Formula; Space group; Method; Result
Cs2TiSeS2; No. 63; r2SCAN+rVV10; "electron mass parallel to the c-axis 0.38 m_0; b-axis electron effective mass 18 m_0; electron effective mass along the a axis 24 m_0"
BaAu2GeSe2S2; No. 5; r2SCAN+rVV10; "effective mass of electrons at an angle of 8° to the crystallographic c axis 0.29 m_0; electron effective mass m* along a direction tilted 8° from the reciprocal axis a* 0.38 m_0; b-axis electron effective mass 0.43 m_0"